Computed values

formula, space group, system, theory, remark, electron effective mass m* [m0]
WMo3S4Se4, Pm, -3% biaxial strain in the (001) plane, PBE+D3(BJ), doubtful, 0.60
InAlZnO4, R3m, "+2% biaxial strain in the (0001) plane, other dimensions held", PBE, -, 0.23